r²SCAN with a full core hole gives the O atom (of those within 4 Å) whose 1s level changes most at an O vacancy (charge 0) in InGaZnO4 in a low-density amorphous state at 5.24 g/cm³ (remark: such values missed their lab check; a learned potential made the glass; some sites aren't minima in HSE06; some sites include a lasting rearrangement of the glass) a shift of the onset of the O K-edge absorption (relative to the same atom without the defect, highest of 33 sites) of 0.86 eV, a scatter (1σ) of the shift of the onset of the O K-edge absorption (over 33 sites) of 0.37 eV, a shift of the onset of the O K-edge absorption (relative to the same atom without the defect, mean over the 4 sites where it's bonded to 1 Ga and 2 Zn) of -0.04 eV, a shift of the onset of the O K-edge absorption (relative to the same atom without the defect, mean over the 3 sites where it's bonded to 1 Ga and 3 Zn) of -0.32 eV, a shift of the onset of the O K-edge absorption (relative to the same atom without the defect, mean over the 5 sites where it's bonded to 1 In and 2 Ga) of -0.09 eV and a shift of the onset of the O K-edge absorption (relative to the same atom without the defect, mean over the 8 sites where it's bonded to 1 In, 1 Ga and 1 Zn) of -0.28 eV.
LAK with a full core hole on r²SCAN geometries gives an O atom (neighbours In at 2.11 Å (which has 5 O), In at 2.11 Å (5 O), In at 2.12 Å (5 O); 2.59 Å from the defect) at an O vacancy (charge +2; the missing O was bonded to 4 In; nearest metals In at 2.3 Å, In at 2.5 Å, In at 2.6 Å, Zn at 3.2 Å and In at 3.4 Å) in non-crystalline In–Ga–Zn oxide with [In]:[Ga]:[Zn] = 4:2:3 (remark: such values missed their lab check; a learned potential made the glass) a shift of the onset of the O K-edge absorption (relative to the same atom without the defect) of -0.03 eV and a shift of the centroid of the O K-edge absorption (relative to the same atom without the defect) of -0.07 eV.